Calculated properties

When the band of the rock of NH2 bonded to Si (the higher in wavenumber of 2 such; 5 modes per cell) at the reacting site after the step N-MoF5* + N2H4 → N-MoF4(NHNH2)* + HF (earlier: MoF6 binds at N-H and loses F as HF; one surface proton had also moved) on (0001)-oriented β-Si₃N₄ with 6.0 NH₂ and 6.0 NH surface species per nm² (in-plane cell area of 1.5 nm²) is calculated with r²SCAN+rVV10 (remark: such values missed their lab check in r2SCAN+rVV10; the product may have lower forms; less sure, as it couples to atoms that were held), the harmonic wavenumber of the band's lowest mode is 849 cm-1 and the harmonic wavenumber of the band's highest mode is 896 cm-1.

When the band of the antisymmetric C-H stretch of CH3 bonded to Si (6 modes per cell) at the reacting site after the step O-H* + SiMe3(NMe2) → O-SiMe3* + HNMe2 on hydroxylated monoclinic HfO2(-111), with 2.3 terminal OH and 2.3 bridging OH per nm² (1.3 nm² cell) is calculated with r²SCAN+rVV10 (remark: such values missed their lab check in r2SCAN+rVV10; the product may have lower forms), the harmonic wavenumber of the band's lowest mode is 3059 cm-1, the harmonic wavenumber of the band's highest mode is 3096 cm-1, the harmonic wavenumber (as seen by a field normal to the surface) is 3090 cm-1 and the harmonic wavenumber (as seen by a field parallel to the surface) is 3085 cm-1.

When the band of the rock of CH3 bonded to Si (the highest in wavenumber of 3 such; 3 modes per cell) at the reacting site after the step Si-H* + SiMe3(NMe2) → Si-SiMe3* + HNMe2 on Si(110), with one H on each top Si atom (1.3 nm² cell) is calculated with r²SCAN+rVV10 (remark: the product may have lower forms), the harmonic wavenumber of the band's lowest mode is 847 cm-1 and the harmonic wavenumber of the band's highest mode is 852 cm-1.

We ran r²SCAN+rVV10 on the band of the symmetric C-H stretch of CH2 bonded to C and N (2 modes per cell) at the reacting site after the step Ge-H* + Hf(NEtMe)4 → Ge-Hf(NEtMe)3* + HNEtMe on Ge(100)-(2×1), with one H on each dimer atom (1.3 nm² cell) (remark: the product may have lower forms) and found that its harmonic wavenumber of the band's lowest mode is 2921 cm-1 and its harmonic wavenumber of the band's highest mode is 2927 cm-1.

We ran r²SCAN+rVV10 on the band of the rock of CH3 bonded to Si (mixed with the antisymmetric Si-C stretch of CH3 bonded to Si; the 3rd highest in wavenumber of 3 such; 2 modes per cell) at the reacting site after the step O-H* + SiMe3(NMe2) → O-SiMe3* + HNMe2 on hydroxylated monoclinic ZrO₂(-111) (bridging OH density 4.5 nm⁻²) (in-plane cell area of 1.3 nm²) (remark: such values missed their lab check in r2SCAN+rVV10; the product may have lower forms) and found that its harmonic wavenumber of the band's lowest mode is 668 cm-1 and its harmonic wavenumber of the band's highest mode is 687 cm-1.

We ran r²SCAN+rVV10 on the band of the Si-H stretch of SiH3 bonded to Si (3 modes per cell) at the reacting site after the step SiH2(g) + H* → SiH3* (at a surface Si atom at a step's edge; with very narrow terraces) on hydrogen-terminated 4H-SiC(000-1) surface with bilayer-high steps (in-plane cell area of 2.6 nm²) (remark: the product may have lower forms) and found that its harmonic wavenumber of the band's lowest mode is 2177 cm-1, its harmonic wavenumber of the band's highest mode is 2198 cm-1, its harmonic wavenumber (as seen by a field normal to the surface) is 2180 cm-1 and its harmonic wavenumber (as seen by a field parallel to the surface) is 2190 cm-1.

When the band of the C-H stretch of CH bonded to two C and Hf (8 modes per cell) at the reacting site after the step O-H* + Hf(MeCp)2Me(OMe) → O-Hf(MeCp)2(OMe)* + CH4 on SiO₂(101) (α-cristobalite, 4.9 single silanols/nm²) (in-plane cell area of 1.6 nm²) is calculated with r²SCAN+rVV10 (remark: such values missed their lab check in r2SCAN+rVV10; the product may have lower forms), the harmonic wavenumber of the band's lowest mode is 3197 cm-1, the harmonic wavenumber of the band's highest mode is 3252 cm-1, the harmonic wavenumber (as seen by a field normal to the surface) is 3230 cm-1 and the harmonic wavenumber (as seen by a field parallel to the surface) is 3246 cm-1.

When the band of the antisymmetric Si-C stretch of CH3 bonded to Si (mixed with the rock of CH3 bonded to Si; 2 modes per cell) at the reacting site after the step O-H* + SiMe3Cl → O-SiMe3* + HCl on hydroxyl-terminated α-Al₂O₃(0001) (15.3 μ-OH/nm²) (in-plane cell area of 1.4 nm²) is calculated with r²SCAN+rVV10 (remark: such values missed their lab check in r2SCAN+rVV10; the product may have lower forms), the harmonic wavenumber of the band's lowest mode is 660 cm-1 and the harmonic wavenumber of the band's highest mode is 672 cm-1.

When the band of the antisymmetric deformation of CH3 bonded to Ru and Si (mixed with the antisymmetric deformation of CH3 bonded to Si; the higher in wavenumber of 2 such; 2 modes per cell) at the reacting site before the step Cl* + SiMe3* → SiMe3Cl (earlier: SiMe3Cl dissociates at its bond to Cl) on clean (0001) surface of ruthenium (in-plane cell area of 1.0 nm²) is calculated with r²SCAN+rVV10 (remark: such values missed their lab check in r2SCAN+rVV10), the harmonic wavenumber of the band's lowest mode is 1420 cm-1 and the harmonic wavenumber of the band's highest mode is 1435 cm-1.

We ran r²SCAN+rVV10 on the band of the bend of OH bonded to three Zn (the higher in wavenumber of 2 such; 4 modes per cell) on hydroxylated wurtzite ZnO(10-10) surface with 3.0 terminal OH, 3.0 bridging OH and 3.0 adsorbed H₂O per nm² (in-plane cell area of 1.3 nm²) (remark: such values missed their lab check in r2SCAN+rVV10) and found that its harmonic wavenumber of the band's lowest mode is 1076 cm-1 and its harmonic wavenumber of the band's highest mode is 1087 cm-1.

We ran r²SCAN+rVV10 on the band of the bend of OH bonded to two Sn (the higher in wavenumber of 2 such; 6 modes per cell) on hydroxylated rutile SnO2(110), with 4.7 terminal OH and 4.7 bridging OH per nm² (in-plane cell area of 1.3 nm²) (remark: such values missed their lab check in r2SCAN+rVV10) and found that its harmonic wavenumber of the band's lowest mode is 1186 cm-1 and its harmonic wavenumber of the band's highest mode is 1239 cm-1.

We ran r²SCAN+rVV10 on the band of the Si-O stretch of OH bonded to Si (the lower in wavenumber of 2 such; 2 modes per cell) on amorphous Si₂N₂O slab bearing 1.7 NH₂, 3.4 OH and 3.4 NH per square nanometer of surface (in-plane cell area of 1.2 nm²) (remark: such values missed their lab check in r2SCAN+rVV10; one small patch, and a learned potential made the glass) and found that its harmonic wavenumber of the band's lowest mode is 861 cm-1, its harmonic wavenumber of the band's highest mode is 890 cm-1, its harmonic wavenumber (as seen by a field normal to the surface) is 863 cm-1 and its harmonic wavenumber (as seen by a field parallel to the surface) is 888 cm-1.